At the r2SCAN+rVV10 level, a wurtzite-type AlN(0001) layer contacted on both sides by grounded MoSi₂(110) electrodes (8 cation planes thick, tetragonal MoSi2 strained to fit the film, abrupt single-domain model, polarized from bottom to top, with one N moved from the film's outermost layer into the electrode at the top interface, one per 75 Å², neutral cell) (remark: not checked against measurements; an electrode reconstructed) shows a number of electrons that the defect gives the bottom electrode's own atoms (Bader) of 0.09, a number of electrons that the defect gives the top electrode's own atoms (Bader) of -1.3, a Bader charge of the moved N of -1.94 e and a depth of the moved N past the electrode's first metal plane of 0.75 Å.